Simulation summary

Task: estimate the GGA-PBEsol result for neutral antisite Zn on the Sr sublattice in BaSrZnWO6 [F-43m] (40-atom simulation cell, with respect to the elemental phases) (remark: doubtful: the cell's symmetry or starting geometry may have kept it from a lower structure).
Answer: formation energy E_f 7.15 eV

Task: estimate the PET-OMAD-S (machine-learned potential) result for neutral antisite Sn on the Pd sublattice (site 2 of 2) in Pd3Sn [I4/mmm] (Pd-rich environment, 32 atoms per supercell).
Answer: formation energy E_f 2.91 eV

Q: What does SevenNet-l3i5 (machine-learned potential) give for a neutral Ag vacancy (site 6 of 6) in Ag11CuSn3Sb [Pmm2] (32-atom simulation cell, with respect to the elemental phases)?
A: The formation energy E_f is 0.35 eV.

Q: What does GGA-PBEsol give for a neutral Cu vacancy (site 2 of 3) in Sr2Cu4AlGe3 [P-4m2] (30-atom simulation cell, with respect to the elemental phases)?
A: The formation energy E_f is 1.11 eV.

Q: What does GGA-PBEsol give for a neutral As vacancy (site 1 of 4) in Al3As2Sb [P1] (24-atom simulation cell, with respect to the elemental phases)?
A: The formation energy E_f is 3.51 eV.

Task: estimate the MS0 result for a neutral Na vacancy in anti-ReO3-type Na3N (N-rich environment, 32 atoms per supercell) (remark: doubtful: the cell isn't fully relaxed).
Answer: formation energy E_f 2.08 eV

Task: estimate the PET-OMat-S (machine-learned potential) result for neutral antisite Ga on the Al sublattice in Ga3Al2N2P3 [I-4m2] (50-atom simulation cell, with respect to the elemental phases).
Answer: formation energy E_f 0.98 eV

Q: What does DFT-LDA give for neutral H at an interstitial site in Ti2NbSi6 [C222] (36-atom simulation cell, with respect to the elemental phases) (remark: doubtful: it includes the strain energy of another functional's geometry)?
A: The formation energy E_f is -0.27 eV.